{"formula": "NbPtCu4", "sg": "F-43m", "case": "+3.6% biaxial strain in the (001) plane", "xc": "SG4", "volume [Å³ per atom]": 13}
{"formula": "Ga2Mg2O2Se3", "sg": "P-3m1", "xc": "HSE06+D3(BJ)", "theoretical smallest direct gap [eV]": 1.071, "hole mass (harmonic mean over directions) [m_e]": 0.423}
{"formula": "Cu2ZnGaTe4", "sg": "I-4", "case": "-0.5% uniaxial strain along [100]", "xc": "r2SCAN meta-GGA", "lattice constant a [Å]": 5.978, "lattice constant c [Å]": 12.04, "density [g/cm³]": 5.964, "mean distance to the nearest neighbour [Å]": 2.572, "shortest distance from Zn to its first shell of neighbours [Å]": 2.633, "longest distance from Zn to its first shell of neighbours [Å]": 2.634}
{"formula": "Sr2Sc2O5", "sg": "P4/mmm", "case": "on the lattice of Sr2Lu2O5", "xc": "HSE06 hybrid DFT", "mean electron mass [electron masses]": 0.78}
{"formula": "Ba2Br2MgS2", "sg": "I4/mmm", "case": "+2.4% biaxial strain in the (001) plane", "xc": "r2SCAN meta-GGA", "energy relative to the unstrained cell [meV/atom]": 8.448, "mean in-plane stress, positive in tension [GPa]": 1.897}
{"formula": "HfMo2N5Ti2", "sg": "R3m", "xc": "SevenNet-l3i5 (machine-learned potential)", "energy of formation [eV per atom]": -1.1}
{"formula": "C10H4Br4N2", "sg": "Cc", "xc": "r²SCAN+D3(BJ)", "lowest optical phonon at the zone centre (negative if imaginary) [cm⁻¹]": 29.55}
{"formula": "GaRu2V", "sg": "P4_2/mmc", "xc": "GGA-PBEsol", "remark": "doubtful", "density of states within about 0.4 eV of the Fermi level [states/eV per atom]": 0.481}